Q: What does HSE give for Cd3MgSSe3 [P1, No. 1]?
A: The calculated bandgap energy is 2.0 eV.

Task: estimate the HISS result for the (11-20) surface of ZrAuGa [P-6m2] (4.3 Å film).
Answer: calculated bandgap energy 0.0 eV